{"compound": "hexagonal ordered Si0.5Sn0.5", "space_group": "P-6m2, No. 187", "system": "at 2 GPa", "method": "LDA", "remark": "doubtful: the gap is so narrow that the bands may be crossed or inverted", "calculated bandgap [eV]": 0.14}
{"compound": "tetragonal barium zirconium oxide (BaZrO3)", "space_group": "I4/mcm, No. 140", "experimental value": "BaZrO3 (cubic perovskite, Pm-3m): band gap 5.3 eV", "method": "HSE06", "calculated bandgap [eV]": 4.85}